Computed values

## amorphous SiO2 with 4.1 OH per nm², reaction O-H* + HfCpCl3 → O-Hf(C5H5)Cl2* + HCl (HfCpCl3 = trichloro(cyclopentadienyl)hafnium) at a full inhibitor layer of acetic acid (bound by AcOH + OH* → C2H3O2* + H2O; 3.4 per nm²), 1.45 nm² cell, gas at 10 Pa
transition-state theory on HSE06-D3(BJ)//r²SCAN+rVV10 results
remark: not checked against measurements; an unconfirmed saddle; one patch of a glass that a learned potential made; the slab has a lower form; with estimated vibrations
log10(k/s⁻¹) from the adsorbed state at 250 °C: -3.0

## bare (111) face of copper, reaction Hf(OtBu)4 → C16H35HfO4* + H* (by C-H scission; Hf(OtBu)4 = tetrakis(tert-butoxo)hafnium) at a full inhibitor layer of butylphosphonic acid (bound by BuPO3H2 → PC4H10O3* + ½ H2; 5.4 per nm²), 1.48 nm² cell, gas at 10 Pa
transition-state theory on rev-vdW-DF2//r²SCAN+rVV10 results
remark: not checked against measurements; a surface atom is drawn up, over an unknown barrier; from a constrained structure, not a true saddle; the final products' energy is unknown; with estimated vibrations
log10(net TOF / s⁻¹) at 150 °C, without competing reactions: -36.9
log10(net TOF / s⁻¹) at 250 °C, without competing reactions: -30.9
log10(net TOF / s⁻¹) at 350 °C, without competing reactions: -26.8

## N(CH₃)₂ group transfer from adsorbed Al(N(CH₃)₂)(CH₃O) to the Al-terminated Al₃Ta(110) surface leaving adsorbed Al(CH₃O)
optB88-vdW//rev-vdW-DF2 results
remark: the same calculation in rev-vdW-DF2 missed its lab check
activation energy (Ea) relative to the adsorbed reactant state: 1.02 eV

## amorphous Si3N4 with 4.3 NH2 and 4.3 NH per nm², reaction [C2H3O2]* + HfCpCl3 → Cl* + [C2H3O2]Hf(C5H5)Cl2 (HfCpCl3 = trichloro(cyclopentadienyl)hafnium) at a full inhibitor layer of acetic acid (bound by AcOH + NH2* → C2H3O2* + NH3; 4.3 per nm²), 1.16 nm² cell
ωB97M-V//r²SCAN+rVV10 results
remark: not checked against measurements; its edge-sharing tetrahedra may be unusually reactive; one patch of a glass that a learned potential made; the slab has a lower form
overall energy change of reaction from isolated reactants to isolated products: 0.26 eV

## InGaZnO₄ in a low-density amorphous state at 5.53 g/cm³, In atom (neighbours O at 2.04, 2.05, 2.05 and 2.16 Å; nearest metal Zn at 3.21 Å; 2.32 Å from the defect) at an O vacancy (charge +2; the missing O was bonded to 3 In and 1 Ga; nearest metals Ga at 2.1 Å, In at 2.3 Å, In at 2.6 Å, In at 2.6 Å and Ga at 3.3 Å)
LAK on r²SCAN geometries results
remark: such values missed their lab check, which had only other elements; a learned potential made the glass; includes a lasting rearrangement of the glass
¹¹⁵In nuclear quadrupole coupling constant (C_Q): -232 MHz
quadrupole asymmetry parameter η: 0.79

## reaction Ti(CH3CH(CH3)O)3* → Ti(CH3CH(CH3)O)2* + CH3CH(CH3)O* on N/Ti-terminated TiN(100)
harmonic transition-state theory on rev-vdW-DF2 results
remark: this method missed its lab check on barriers
decadic logarithm of the forward rate coefficient in s⁻¹ at 200 °C: -3.3
decadic logarithm of the forward rate coefficient in s⁻¹ at 300 °C: -0.7
decadic logarithm of the forward rate coefficient in s⁻¹ at 400 °C: 1.1
log10 of the site-normalized backward rate constant in s⁻¹ at unit coverages, 300 °C: 6.8

## bare (110) face of molybdenum, MoOCl4 adsorbed on a full inhibitor layer of aniline (bound by aniline → C6H6N* + ½ H2; 2.6 per nm²), 1.54 nm² cell
optB88-vdW//r²SCAN+rVV10 results
remark: not checked against measurements; the adsorbed precursor is ionized, so this holds only at about one per cell
molecular E_ads, negative for exothermic adsorption: -2.47 eV

## CHCHCCH₂O* dissociation to CHCHCCHO* + H* at the (101̄5) surface of ruthenium
RPBE//rev-vdW-DF2 results
remark: not checked against measurements
reaction energy with each species adsorbed separately: -0.41 eV

## a-In-Ga-Zn-O (In:Ga:Zn = 2:1:2) containing an O_i defect, at a site where it rests at charge 0 as a peroxide ion, with O bonded to Zn at 1.95 Å, In at 2.14 Å, and O bonded to In at 2.17 Å, In at 2.34 Å
HISS results
remark: a learned potential made the glass; not checked against measurements, and a related check on crystals missed; one site in one model
transition level ε(0/−2) measured down from the CBM: 0.89 eV
transition level ε(0/−2) measured from the VBM: 2.43 eV

## the transition state in the aqueous cleavage of the Ge-H bond of GeH(GeH3)2-H (a cluster model of germanium) by water, no further explicit waters, etchant at 1 mol/L, direct path with no adduct; at this point: Ge-O forms, Ge-H breaks and H transfer
B3LYP-D4/C-PCM results
Ge(central)–H(leaving) bond length: 2.172 Å
magnitude of the imaginary frequency ν‡: 792 cm-1
germanium–oxygen separation along the forming bond: 2.060 Å
bond angle between the attacking and departing groups: 62 deg

## rearranged form of amorphous Al2O3 with F, after adsorbing 5.4 HF per nm², reaction HF(g) → HF(surface, split or whole), 1.11 nm² cell
rev-vdW-DF2//r²SCAN+rVV10 results
remark: not checked against measurements; a rebuilt layer, which a real surface needn't reach; one patch of a glass that a learned potential made
mean ΔE_rxn from zero up to this coverage: -1.22 eV
ΔEr averaged over the coverage interval starting at 3.6 nm⁻² and ending at this coverage: -1.13 eV

## interstitial Li in amorphous InGaZnO₄, charge +1, Fermi level at mid-gap, mean over cells' lowest sites
r2SCAN results
remark: not checked against measurements; a learned potential made the glass
incorporation energy with respect to bulk Li: -3.46 eV
E_sol (ref. free Li atom): -5.04 eV

## Pt + Au system (two neutral atoms in free space), lowest electronic state found, head-on collision, by centre-of-mass energy
scalar-relativistic MP2 results
remark: not checked against measurements
distance of closest approach r0 at E = 300 eV: 1.031 Å

## gaseous Ti(MeCp)F3⁻, doublet, anion of: trifluoro(methylcyclopentadienyl)titanium
ωB97X-D3(BJ) results
E_ZPE: 3.195 eV

## Y-doped tetragonal (P42/nmc) Hf₀.₅Zr₀.₅O₂ with Y on 6.25% of cation sites and compensating vacancies on 1.56% of O sites, clamped to the polar phase's (001) plane at -1% biaxial strain, in its own lowest orientation, one quasi-random Hf15Zr15Y2O63 cell
r2SCAN results
remark: not checked against measurements
mean optical dielectric constant: 4.84

## amorphous 1:1:4 indium-gallium-zinc oxide, Zn atom (neighbours O at 1.84, 1.98 and 2.02 Å; nearest metal Ga at 2.76 Å; 1.71 Å from the defect) at an O vacancy (charge +1; the missing O was bonded to 1 Ga and 3 Zn; nearest metals Ga at 1.7 Å, Zn at 1.7 Å, Zn at 2.2 Å, Zn at 2.6 Å and Zn at 2.9 Å)
LAK on r²SCAN geometries results
remark: a learned potential made the glass; this form is never the stable one in HSE06
s contribution to the local spin moment in the PAW sphere: 0.000 electrons
p spin population ρp inside the atom's PAW sphere: 0.027 electrons
d spin density integrated over the atom's PAW sphere: 0.029 electrons

## SiMe3F adsorbed on Ir(111), with a quarter layer of O in fcc hollows (2×2), coverage 0.98 per nm², intact
vdW-DF2 results
remark: not checked against measurements
E_ads (negative for stable adsorption): -0.50 eV

## pristine rutile TiO₂(110) after adsorption of 0.9 HBr/nm², 1.15 nm² cell
HSE06//r²SCAN+rVV10 results
remark: sensitive to the slab's thickness
valence band maximum of the slab's upper half relative to vacuum: -8.22 eV
LUMO energy of the top half of the slab with respect to the vacuum level: -4.96 eV

## Ta₂C (tantalum hemicarbide) (P3̄m1), ruthenium diffusion via vacancies, on Ta's site, paired with a vacancy of Ta
PBEsol on r²SCAN geometries results
remark: not checked against measurements; a structure wasn't relaxed in its final electronic state
binding energy of the solute–vacancy pair (positive values mean binding): 0.35 eV

## adsorbate-free Rh (111) facet, surface Rh atom (bonded to 9 Rh, and to P of the adsorbate; 0.1 Å above the adsorbate-free surface's top heavy atom) beside reacted PH3 (split into HP (on Rh) and 2 × H (on Rh)), coverage 1.01 per nm²
RPBE ΔSCF on r²SCAN+rVV10 geometries results
remark: its lab check passed, but had no case like this; other products may be lower
Rh 3d5/2 binding energy (referenced to the Fermi level, calibrated to one measured line): 307.10 eV
ΔEB(Rh 3d5/2) relative to the substrate line: -0.12 eV

## gas-phase reaction HfCpCl3 + SiH(NH2)3 → HfHCpCl2 + SiCl(NH2)3, second reactant: a molecular model of a hydride on nitride; surface modeled: silicon nitride
transition-state theory with Eckart tunneling on PW6B95-D3(BJ)//ωB97X-D3(BJ) results
remark: not checked against measurements; another of the model's groups binds in the highest saddle, which may lie too low
log10 of the high-pressure-limit rate constant (cm³ molecule⁻¹ s⁻¹) at 100 °C: -20.6
log10 of the high-pressure-limit rate constant (cm³ molecule⁻¹ s⁻¹) at 200 °C: -18.5
log10 of the high-pressure-limit rate constant (cm³ molecule⁻¹ s⁻¹) at 300 °C: -17.9
log10 of the high-pressure-limit rate constant (cm³ molecule⁻¹ s⁻¹) at 400 °C: -17.8

## cubic diamond (carbon), copper substitutional (CuC), charge +1, spin 1, about C3v symmetry, nucleus: C with 4 C at 1.49 to 1.56 Å, 2.57 Å from the atom with the most spin, mean of 6 alike
PBEsol on HSE06 geometries results
isotropic ¹³C hyperfine coupling constant: -2.84 MHz
b(¹³C) (where A∥ = a + 2b): 1.38 MHz
integrated spin magnetization in the atom's Voronoi volume: 0.019 electrons

## the gas-phase reaction Zr(N(CH3)2)4 → Zr(CH3NCH2)(N(CH3)2)2 + HN(CH3)2
optB88-vdW//PBE0-D3(BJ) results
remark: not checked against measurements
enthalpy of reaction at 298 K: 233.5 kJ/mol

## polar o-HfO₂ with 3.12% of the cations replaced by Sr and 1.56% of the O sites left vacant as compensation, stress-free, one quasi-random Hf31SrO63 cell, uniform polarization reversal with the polar and spacer layers swapping roles
r2SCAN results
remark: not checked against measurements
energy offset of the reversed-polarization state from the starting state, without dopant migration: 19.9 meV per formula unit
c-axis spontaneous polarization, half the polarization change on switching: 47.5 μC cm⁻²